crystal & symmetry & functional & result \\
\hline
K2HAsO4·6H2O & Cc & r2SCAN shifted to the HSE06 gap & refractive index at 589 nm (at 46° from c) 1.48; refractive index at 589 nm (along b) 1.49; refractive index at 589 nm (at 41° from a) 1.49 \\
CsTlAg$_{2}$Br$_{4}$ & I222, No. 23 & r2SCAN+rVV10 shifted to the HSE06 gap & refractive index at 589 nm (along a) 2.10; refractive index at 589 nm (along b) 2.08; refractive index at 589 nm (along c) 2.00 \\